Pd2Ni3 (#139) | r²SCAN | density of states within about 0.2 eV of the Fermi energy 1.227 states/eV per atom | DOS spin polarization near E_F -71.82 % | maximum local spin moment 0.872 μB
Ba2TiSnO6 (#123) | GLLB-SC | calculated bandgap energy 4.18 eV
ordered InAs0.75P0.25 (#215), ε_biax = +2.4% in the (001) plane, all other strains zero | GFN1-xTB (tight binding) (remark: without LO-TO splitting) | top zone-centre optical mode 295 cm^-1
ordered CdS0.5Se0.5 (#8), Cm-type order, 44% pairs of dissimilar atoms | DFT-LDA | calculated bandgap energy 0.82 eV